Computed values

Nd-substituted polar orthorhombic HfO2 with Nd on 6.25% of cation sites and 1.56% of the O sites vacant to compensate it, 0% biaxially strained (111) film, disorder represented by a single Hf30Nd2O63 SQS, concerted polarization flip via Pbcm as the oxygens pass between cations from one side of their plane to the other
functional: r2SCAN+rVV10
remark: 4f levels left out
transition-state cell volume normalised by the number of cation sites: 33.15 Å^3
theoretical VBM–CBM gap (at the transition state): 3.9 eV

parallel bilayer of CdI2-type ZnBr2 on HfSe2, strained to a common lattice, AbC AbC stacked, anion positions in capital letters, lowest plane first, strained to remove the lattice mismatch
functional: LDA
remark: not checked against measurements
distance from the top atomic plane of the lower layer to the bottom atomic plane of the upper layer: 3.012 Å
out-of-plane potential difference (top minus bottom, in vacuum): 134.2 mV
interlayer shear mode (SM) frequency for rigid layers: 15.5 cm⁻¹
LB mode frequency (rigid-layer approximation): 29.6 cm⁻¹

reaction Ru(cymene)(tmm)* + O* → Ru(CH2C(CH)CH2)(cymene)* + OH* on Ru(0001) precovered with 7.5 O per nm², 1.59 nm² cell, cymene: p-cymene, tmm: trimethylenemethane
functional: harmonic transition-state theory on optB88-vdW//rev-vdW-DF2
remark: the same calculation in rev-vdW-DF2 missed its lab check on clean surfaces' barriers; may be too fast, as any rise to the separated fragments isn't counted
log10(kf/s⁻¹) at 200 °C, per site at unit coverages: 4.5
log10(kf/s⁻¹) at 300 °C, per site at unit coverages: 5.9
log10(kf/s⁻¹) at 400 °C, per site at unit coverages: 6.9

cubic calcium fluoride (CaF2) in Fm-3m, interstitial H (H_i), spin state with total moment 1 μB for defect charge 0 and 0 μB for defect charge -1
functional: HSE06 + one-dimensional multiphonon theory
remark: one charge is never the lowest (negative U); such values missed their lab check badly, and real capture can be far faster
direct MPE electron capture cross section at 300 K (initial charge 0): 4.8e-18 cm²
direct MPE electron capture cross section at 150 K (initial charge 0): 8.8e-19 cm²
direct MPE electron capture cross section at 450 K (initial charge 0): 2.5e-17 cm²
nonradiative electron capture coefficient at 300 K, direct multiphonon emission, for a center initially in charge state 0: 7.6e-11 cm³/s
apparent activation energy for thermally activated electron capture, from σn(T) near 300 K, capture at charge 0: 0.10 eV

amorphous phase of In-Ga-Zn-O with 2:3:1 cation stoichiometry, In atom (bonded to 5 O; to 6 O without the defect; 3.72 Å from the defect) at an O vacancy holding one H (charge +1; as H on metal; the missing O was bonded to 1 In, 2 Ga and 1 Zn; nearest metals Ga at 1.8 Å, Zn at 2.2 Å, In at 2.4 Å, Ga at 3.1 Å and Zn at 3.5 Å)
functional: LAK on r2SCAN geometries
remark: such values missed their lab check, which had only other elements; a learned potential made the glass; includes a lasting rearrangement of the glass
¹¹⁵In nuclear quadrupole coupling constant (C_Q): 143 MHz

α-Al2O3 (0001) (hydroxylated, bridging OH: 15.3 nm⁻²), C atom (in a molecule with no bond to the surface; bonded to 2 H, C and P) of intact adsorbed BuPO3H2, areal coverage of 0.73 per square nanometer
functional: HSE06 ΔSCF on r2SCAN+rVV10 geometries
remark: its lab check passed, but had no case like this
binding energy Eb of the carbon 1s level with respect to the vacuum level of the surface without adsorbates (calibrated to one measured line): 289.62 eV

second intermediate in the aqueous cleavage of the Si-O bond of Si(OH)3-OB(OH)2 (a cluster model of borosilicate glass) by two HF, 3 further explicit waters, etchant at 1 mol/L, its parts already together, associative path; at this point: adduct
functional: ωB97M-V/SMD//B3LYP-D4
WBI of the Si–O bond to the leaving group: 0.35
IAO charge on the central Si atom: 1.94 e
IAO-derived partial atomic charge on the O being displaced: -0.71 e
Wiberg bond index (WBI) for the new Si-F bond: 0.53

tetragonal ordered In0.5Al0.5P in P-4m2, substitutional Pt on the In site (PtIn)
functional: r²SCAN
QTAIM charge of the Pt atom with the defect in the +2 charge state: -0.22 e
QTAIM charge of the Pt atom with the defect in the +1 charge state: -0.24 e
QTAIM charge of the Pt atom with the defect in the 0 charge state: -0.25 e
QTAIM charge of the Pt atom with the defect in the -2 charge state: -0.38 e

amorphous phase of In-Ga-Zn-O with 1:3:2 cation stoichiometry, Zn atom (bonded to 4 O; 2.75 Å from the defect) at interstitial H (charge -1; as a hydroxyl; nearest metals Ga at 2.4 Å, Ga at 2.7 Å, Ga at 2.7 Å, Zn at 2.7 Å and Zn at 2.7 Å)
functional: LAK on r2SCAN geometries
remark: such values missed their lab check; a learned potential made the glass; metals trap two of the electrons, and in HSE06 such forms are almost never as stable as charge +1; includes a lasting rearrangement of the glass
⁶⁷Zn quadrupole coupling constant (C_Q): 15.5 MHz

HCOOH(ads) → CHOH(ads) + O(ads) on Mo(110) at a (CH3)3CN precoverage of 2.9 nm⁻², periodic surface cell of 1.75 square nanometres
functional: r2SCAN+rVV10//rev-vdW-DF2
remark: the same calculation in rev-vdW-DF2 missed its lab check on clean surfaces' barriers; the clean surface's cell may differ in width
change in apparent activation energy relative to the clean surface, both measured from the gas phase: 0.39 eV

monoclinic hafnia in P21/c, vacancy-Nb pair (VO–NbHf), charge 0, spin 1/2, on the O site with 4 Hf at a mean 2.20 Å, about C1 symmetry, nucleus: Hf with 6 O at 2.03 to 2.24 Å, 3.41 Å from the atom with the most spin
functional: PBEsol on HSE06 geometries
net unpaired spin inside the atomic Voronoi polyhedron: 0.015 electrons

Cl-passivated 2×1 Si(100) surface with each dimer atom capped by a single Cl, one impact of a neutral 25 eV Ne atom, along the normal, straight-in line passing 1.91 Å from Si (z = −1.2 Å) and 0.14 Å from Si (z = −2.5 Å), z from the top, slab at 0 K, depth convention positive below the host's highest atom
functional: r2SCAN molecular dynamics
remark: one trajectory, not a mean
nearest-neighbor distance of the projectile at t = 0.8 fs: 3.23 Å
nearest-neighbor distance of the projectile at t = 5 fs: 2.89 Å
nearest-neighbor distance of the projectile at t = 9.3 fs: 2.66 Å
nearest-neighbor distance of the projectile at t = 13.5 fs: 2.60 Å
nearest-neighbor distance of the projectile at t = 17.7 fs: 2.69 Å
nearest-neighbor distance of the projectile at t = 21.9 fs: 2.66 Å

cubic copper (Cu) in Fm-3m, Pb solute atom at the (111) surface, unreconstructed stepped (332) slab, type-B close-packed step edge with a triangular microfacet, terraces 11.7 Å across, terrace-adsorbed Pb in the fcc hollow position, 7.6 Å of step per adatom
functional: GGA-PBEsol
perpendicular distance d⊥ above the bulk-terminated terrace: 2.13 Å
minimum Pb-Cu distance: 2.65 Å

Aurivillius-phase SrBi2Ta2O9 in Cmc21, Mn on Sr's site
functional: r²SCAN
number of unpaired electrons per defect of charge +4: 1
number of unpaired electrons per defect of charge +3: 2
number of unpaired electrons per defect of charge +2: 3
number of unpaired electrons per defect of charge +1: 4
number of unpaired electrons per defect of charge 0: 5
Mn local moment for q = +4 (PAW sphere): 1.98 μB

2H-tungsten diselenide, substitutional N on the Se site (NSe), 2H polytype, at the measured lattice, charge 0, C3v symmetry, local vibrational mode: the 3rd highest of 3, mostly of atoms other than the defect's N, in a phonon gap
functional: GGA-PBEsol
remark: its lab check passed, but had no case like this
wave number within the harmonic approximation: 158 cm⁻¹

H2O* decomposition to OH* + H* over Rh(211) in the presence of coadsorbed ethylcyclopentadienyl (EtCp) at 1.7 nm⁻², periodic surface cell of 1.78 square nanometres
functional: r2SCAN+rVV10//rev-vdW-DF2
remark: the same calculation in rev-vdW-DF2 missed its lab check on clean surfaces' barriers; the slab's lower magnetic state isn't used
forward barrier Ea,fwd, referenced to the adsorbed reactant: 0.71 eV
transition-state energy relative to the separately adsorbed products: 1.29 eV

thermal ALD of TiSi on Si-terminated TiSi(210) (axes b < c < a) from TiCpCl3, then SiH2I2, doses: 10 Pa for 2 s then 100 Pa for 10 s, with 5 s purges
functional: a mean-field microkinetic model on rev-vdW-DF2 (worse than guessing on published processes)
remark: this model missed its lab check; the model has no sink for the precursor's carbon, so any that stays limits growth; some by-products' volatility is assumed; no growth of TiSi, with solid SiC favoured; that may be false, as this functional puts deposition too far uphill
net Si loading per cycle at T = 400 °C: 0.014 atoms/nm²
net Ti loading per cycle at T = 400 °C: 0.0068 atoms/nm²

HfSiO4 in I41/amd, Mn on Hf's site, charge -1, spin 2, about C2v symmetry, nucleus: O with 1 Si at 1.64 Å, 1 Mn at 1.97 Å and 1 Hf at 2.28 Å, 1.97 Å from the atom with the most spin, mean of 2 alike
functional: PBEsol on HSE06 geometries
remark: the sign means little, as η is near 1
electric quadrupole interaction constant eQV_zz/h of O-17: -4.24 MHz

amorphous oxide of In and Zn in the atomic ratio 1:3, In atom (with a share of the trapped electrons; neighbours O at 2.13, 2.20, 2.22 and 2.29 Å; nearest metal In at 2.85 Å; 2.49 Å from the defect) at interstitial H (charge -1; as a hydroxyl; nearest metals Zn at 2.5 Å, In at 2.5 Å, Zn at 2.6 Å, In at 2.7 Å and Zn at 2.7 Å)
functional: r²SCAN
remark: a learned potential made the glass; it may ionize in a larger cell; metals trap two of the electrons, and in HSE06 such forms are almost never as stable as charge +1
Δns in the atomic sphere relative to the same atom without the defect: 0.09

Ga2O3 with an amorphous structure, O atom (bonded to 2 Ga; to 3 Ga without the defect; 3.84 Å from the defect) at interstitial H (charge -1; as a hydroxyl; nearest metals Ga at 2.4 Å, Ga at 2.4 Å, Ga at 2.9 Å, Ga at 3.3 Å and Ga at 3.4 Å)
functional: r²SCAN
remark: such values missed their lab check; a learned potential made the glass; metals trap two of the electrons; includes a lasting rearrangement of the glass
nuclear quadrupole coupling constant C_Q of ¹⁷O: 5.16 MHz
electric field gradient asymmetry parameter: 0.60

Au(111) with 0.9 F/nm² on the terrace, etch step *AuF + *F → AuF2(g) (the Au is an adatom, and takes F from the terrace), in-plane supercell area: 1.16 nm2
functional: RPBE//r2SCAN+rVV10
remark: not checked against measurements
reaction energy with the adsorbed products as the final state: -0.47 eV

restructured, hydroxylated tetragonal-phase SrTiO3(001) slab, SrO-terminated, with OH bridging pairs of Sr and lattice OH, 5.0 OH per square nanometre swapped for Cl, reaction OH(surface) + 1/2 Cl2(g) → Cl(surface) + 1/2 O2(g) + 1/2 H2(g), in-plane supercell area: 1.21 nm2
functional: RPBE//r2SCAN+rVV10
remark: not checked against measurements; a rebuilt layer, which a real surface needn't reach
avg. reaction energy, zero to current coverage: 0.60 eV

amorphous In-Ga-Zn oxide (In:Ga:Zn = 2:1:3), O atom (neighbours Zn at 1.88 Å (which has 3 O), In at 2.07 Å (5 O), In at 2.15 Å (5 O), Zn at 2.22 Å (5 O)), defect-free, quenched sample 3, 1 eV broadening, energy scale calibrated to ZnO's measured peak
functional: LAK with a full core hole on r2SCAN geometries
remark: not checked against measurements; a learned potential made the glass
O K-edge XANES peak height (absolute cross section, peak 1 of 2): 1.06 Mb
O K-edge absorption cross section at the 2nd of 2 peaks: 0.63 Mb

cubic nickel monoaluminide (NiAl) in Pm-3m, random substitution of aluminum by indium, Al-site fraction 12%, overall site fraction 6.1/100
functional: GGA-PBEsol
DOS at EF: 0.40 states/(eV atom)

tetragonal ordered Ga0.5Al0.5Sb in P-4m2, substitutional Li on the Al site (LiAl), chemically ordered alloy, elemental reservoirs (Δμi = 0 for all species)
functional: r2SCAN+rVV10 with HSE06 band edges
remark: not checked against measurements
defect formation energy E^f for a mid-gap Fermi level: 0.70 eV
q minimizing the formation energy E_f(q) at EF = Eg/2 above the VBM: -2 e

amorphous In-Ga-Zn oxide (In:Ga:Zn = 5:1:6), In atom (bonded to 6 O; 3.57 Å from the defect) at an O vacancy with one H 2.7 Å away (charge -1; as H on metal; the missing O was bonded to 1 In and 3 Zn; the metals nearest to the vacant site are Zn at 1.6 Å, Zn at 1.8 Å, In at 2.0 Å, Zn at 2.2 Å and Zn at 3.1 Å)
functional: HSE06 on r2SCAN geometries
remark: such values missed their lab check, which had only other elements; a learned potential made the glass; it may ionize in a larger cell; metals trap two of the electrons, and in HSE06 such forms are almost never as stable as charge +1
¹¹⁵In nuclear quadrupole coupling constant (C_Q): 153 MHz

the aqueous cleavage of the Ti-O bond of Ti(OH)3-OTi(OH)3 (a cluster model of TiO2) by HF2⁻, no further explicit waters, etchant at 1 mol/L, a path on which the metal first binds the new group
functional: PBE0-D3(BJ)/SMD//B3LYP-D4
remark: this method missed its lab check; the metal has fewer neighbors than in many solids, so may react far more easily than its film; the metal may hold too few waters; with so few waters the barrier may be far off; ωB97M-V's barriers on metals are below measured ones; forms with a further bridge, which can be much lower, were left out
maximum Gibbs energy rise from the reactants or any minimum to a later transition state at 25 °C: 51.8 kJ/mol
lg(k/s⁻¹) per bond from Eyring theory at 25 °C and c(etchant) = 1 mol/L: 3.7

thermal ALD of ZrAl3 on Al-terminated D023-ZrAl3(110) from Zr(CH3O)(MeCp)2(CH3), then Al(N(CH3)2)3, then H2, doses: 10 Pa for 2 s then 100 Pa for 10 s then 100 Pa for 10 s, with 5 s purges
functional: a mean-field microkinetic model on r2SCAN+rVV10//rev-vdW-DF2 (worse than guessing on published processes)
remark: this model missed its lab check; the model has no sink for the precursor's carbon, so any that stays limits growth; saturation is unsure, as dense layers rebuild the surface; no growth of ZrAl3, with solid AlN favoured; that may be false, as this functional puts deposition too far uphill; the co-reactant alone keeps depositing its own metal; not yet steady
net Al loading per cycle at T = 300 °C: 0.35 atoms/nm²
net Zr loading per cycle at T = 300 °C: 0.00 atoms/nm²

amorphous oxide of In and Ga in the atomic ratio 3:1, In atom (bonded to 6 O; 3.60 Å from the defect) at an O vacancy (charge 0; the missing O was bonded to 3 In and 1 Ga; nearest metals In at 1.7 Å, In at 2.0 Å, Ga at 2.4 Å, In at 2.7 Å and In at 3.6 Å)
functional: LAK on r2SCAN geometries
remark: such values missed their lab check, which had only other elements; a learned potential made the glass
¹¹⁵In nuclear quadrupole coupling constant (C_Q): 189 MHz

adsorbate-free InP(110), band of the antisymmetric N-C stretch of CH3 bonded to N (one mode per cell) at the reacting site after the step SiMe3(NMe2) → SiMe3* + NMe2*, slab model with a cell area of 1.5 nm²
functional: r2SCAN+rVV10
remark: not checked against measurements; the product may have lower forms
IR intensity per cell with the field normal to the surface: 0.8 km/mol

ZnO (P63mc) with Ge on 2.08% of the Zn sites (8.8×10²⁰ cm⁻³), periodic array of neutral dopants, at the undoped r2SCAN lattice, site symmetry 3m, no spin-orbit coupling
functional: LAK on r2SCAN geometries
remark: the same calculation in HSE06 missed its lab check
rigid-band optical mass m*_opt along c of the undoped crystal at matched electron density: 0.508 mₑ
Drude effective mass transverse to the c axis of the dopant-free host with the same number of electrons in rigid bands: 0.526 mₑ

bare rutile TiO2(110), ordered monolayer of the carboxylic acid C13H23F3O2 (R-COOH → RCOO* + H*, R = 12,12,12-trifluorododecyl, H* on a surface anion), 2.61 molecules per nm², 1 per cell
functional: BEEF-vdW on rev-vdW-DF2 geometries
remark: not checked against measurements; sensitive to the slab's thickness
reaction energy per molecule relative to the uncoated surface and gas-phase molecules (negative = favorable): -2.08 eV